Hg₂SSe (R3̄m) by MACE-MPA-0 (machine-learned potential) (remark: doubtful: it includes the strain energy of another functional's geometry) → heat of formation -0.01 eV atom⁻¹
SrRuO₃ (SRO) (Pm3̄m), lattice fixed to that of SrNbO₃ by r²SCAN+rVV10 → density of states within about 0.2 eV of the Fermi energy 0.261 states/eV per atom, spin polarization near the Fermi level -46.14 %, largest local spin magnetic moment μ_spin 1.853 μB; vs experiment: unstrained SrRuO3 (perovskite, Pnma): ordered moment = 1.4 μB (for Ru, neutron diffraction)
TiTaRu2 (Fm-3m) by DFT-r2SCAN → volume per atom 15.1 A^3/atom
Mo₄S₇Se (R3m) by SevenNet-l3i5 (machine-learned potential) → bulk modulus B0 67 GPa
rock salt barium oxide by DFT-PBEsol → mh* (harmonic average over directions) 0.961 m0
Ta₃NbO₁₀ (Pm), under biaxial strain of +1.6% in the (001) plane by DFT (LDA) (remark: doubtful) → mh* (harmonic average over directions) 2.154 m0
Fe4CoNi (Pm) by vdW-DF-C09 → calculated bandgap 0.00 eV
Rb₂NaMnF₆ (I4/mmm) by PBE+U → largest local spin magnetic moment μ_spin 3.810 μB
PbSnAs₂ (P6̄m2) by DFT (LDA) → avg. Fermi velocity vF 7.017 10⁵ m/s
K₂TaSbO₆ (Fm3̄m) by PBE+U → me* 0.34 m0
WSSe, sheet, +1.5% biaxial strain in its plane by DFT-PBEsol → lowest Γ-point phonon frequency excluding acoustic modes (imaginary reported as negative) 200.5 cm⁻¹
PbNdV2O5 (P4/mmm) by PET-OMat-S (machine-learned potential) (remark: without LO-TO splitting) → highest-frequency Γ mode without LO–TO splitting 527 cm⁻¹
Fe7Ni (C2/m), -2% biaxial strain in the (001) plane by PET-OMat-S (machine-learned potential) → strain energy Es 9.386 meV atom⁻¹, mean in-plane stress (negative in compression) -6.743 GPa
LaYO₃ (lanthanum yttrium oxide) (C2/m), under biaxial strain of -1% in the (001) plane by DFT-r2SCAN (remark: doubtful) → me* 1.37 m0
D022 hafnium trialuminide by DFT-PBEsol → density of states within about 0.2 eV of the Fermi energy 0.315 states/eV per atom, avg. Fermi velocity vF 6.494 10⁵ m/s
In₂PAs (Cm), (001) plane strained biaxially by +1.6%, remaining dimensions unchanged by DFT (LDA) → calculated bandgap 0.00 eV
tetragonal perovskite strontium stannate by SevenNet-0 (machine-learned potential) → heat of formation -2.25 eV atom⁻¹
ZrS₂ (zirconium disulfide), 2D sheet, under an in-plane biaxial strain of +1% by GFN1-xTB (tight binding) → lowest Γ-point phonon frequency excluding acoustic modes (imaginary reported as negative) 155.7 cm⁻¹
InGaSeTe (P3̄m1) by MACE-MPA-0+D3(BJ) (machine-learned potential) (remark: without LO-TO splitting) → highest-frequency Γ mode without LO–TO splitting 251 cm⁻¹
MgZnO₂ (R3̄m), under biaxial strain of -4.5% in the (0001) plane by DFT-PBEsol → strain perpendicular to the (0001) plane 2.858 %
Ni₂GeSi (Pmc2₁), under +1.5% shear between [001] and [010] by SevenNet-0 (machine-learned potential) → strain energy Es 0.643 meV atom⁻¹, shear stress τ 1.060 GPa
TaCr₅N₆ (P6̄m2), P = 6 GPa by DFT-PBE → density of states within about 0.4 eV of the Fermi energy 0.657 states/eV per atom
Ba2Mn2Sb3Bi (I4mm), -3% biaxial strain in the (001) plane by DFT-PBE → magnetization M 0.00 Bohr magnetons per atom
SrAl₂Si₂ (P3̄m1), P = 1 GPa by AM05 → density of states within about 0.2 eV of the Fermi energy 0.148 states/eV per atom
ZrPtSi2 (Pmma) by DFT-r2SCAN → calculated density 8.568 g/cm^3, average nearest-neighbor distance ⟨dNN⟩ 2.551 angstrom, cell parameter a 7.317 angstrom, lattice constant b 3.660 angstrom, unit cell dimension c 4.958 angstrom, ⟨dNN⟩ (Zr site, 10-fold coordination) 2.890 angstrom
SrMg2CO (P3m1), -0.8% biaxial strain in the (10-10) plane by DFT-PBEsol → lowest Γ-point phonon frequency excluding acoustic modes (imaginary reported as negative) 129.9 cm⁻¹
PbCaTi₂O₆ (P4/mmm) by DFT-r2SCAN → calculated bandgap 1.90 eV
SnC₂Si₉ (P3), under biaxial strain of +2% in the (0001) plane by GFN1-xTB (tight binding) → mh* (harmonic average over directions) 0.848 m0, strain energy Es 10.78 meV atom⁻¹, mean in-plane stress (negative in compression) 4.621 GPa
InAu₂N (P4/mmm) by RPBE → lowest Γ-point phonon frequency excluding acoustic modes (imaginary reported as negative) -244.2 cm⁻¹
In₂PbGeO₄ (P3̄m1), P = 4 GPa by DFT (LDA) → calculated bandgap 0.00 eV
PdNi₃Pt₂Si₂ (Pm) by DFT-PBEsol → volume per atom 12.5 A^3/atom
PtSnSe4 (P-3m1) by PBE+D3(BJ) → calculated bandgap 0.00 eV